Computed values

According to r2SCAN+U, CoGeNa2O4 in Pc has a ratio of bulk modulus to shear modulus of 2.83, a speed of sound (longitudinal) of 5.48 km/s, a transverse sound velocity of 2.69 km/s, an average elastic wave velocity v_m of 3.02 km/s, a characteristic Debye temperature Θ of 379 K and a minimum lattice thermal conductivity κ_min of 1.1 W/m·K.
At the r2SCAN level, MoCoP2 in Pnma shows an E_f of -0.59 eV atom⁻¹.
At the r2SCAN level, Sc(O2)(PO4) in P21/c shows a largest spin magnetic moment in an atom-centered sphere of 0.55 μ_B and a stabilization energy of the best altermagnetic state over the best competing magnetic state of -59 meV per magnetic atom.
According to r2SCAN, Ca2Ga4Pt3Sn in P-4m2 has a real part of the dielectric constant at a wavelength of 633 nm of -6.9 and an ε″(633 nm) of 17.